| Crystal | Theory | Remark | Result |
|---|---|---|---|
| Al0.51Si0.49O1.226N0.346 glass | r²SCAN+rVV10 | a learned potential made the glass | mean Born charge (Al) 2.78 e; mean Born charge (N) -2.11 e; mean Born charge (O) -1.82 e; mean Born charge (Si) 3.15 e |
| 57TiO2-43TeO2 glass (mol%) | r²SCAN+rVV10 | a learned potential made the glass | electronic dielectric constant 5.08; static dielectric constant 26.4 |
| amorphous Si72Ta14Y14 oxynitride with 22% N | r²SCAN | a learned potential made the glass | formation energy -2.542 eV/atom |
| glassy Zr70B30 | r²SCAN | a learned potential made the glass; not converged | thermopower at 300 K 2.2 μV/K |
| As25Te49Se26 glass | r²SCAN+rVV10 | a learned potential made the glass | harmonic heat capacity (100 K) 0.192 J/(g K); harmonic heat capacity (150 K) 0.217 J/(g K); harmonic heat capacity (200 K) 0.228 J/(g K); harmonic heat capacity (250 K) 0.234 J/(g K); harmonic heat capacity (300 K) 0.237 J/(g K); harmonic heat capacity (400 K) 0.240 J/(g K) |
| Hf0.6La0.4O1.377N0.282 glass | r²SCAN+rVV10 | a learned potential made the glass | harmonic heat capacity (100 K) 0.131 J/(g K); harmonic heat capacity (150 K) 0.187 J/(g K); harmonic heat capacity (200 K) 0.228 J/(g K); harmonic heat capacity (250 K) 0.258 J/(g K); harmonic heat capacity (300 K) 0.280 J/(g K); harmonic heat capacity (400 K) 0.306 J/(g K) |
| Ge46S49Te5 glass | r²SCAN+rVV10 | a learned potential made the glass | mean Born charge (Ge) 2.22 e; mean Born charge (S) -1.92 e; mean Born charge (Te) -1.44 e |
| 50HfO2-31ZrO2-19SiO2 glass (mol%) | r²SCAN+rVV10 | a learned potential made the glass; this method failed its lab check; its conductivities tend to be low | Allen-Feldman thermal conductivity (600 K) 0.952 W/(m K) |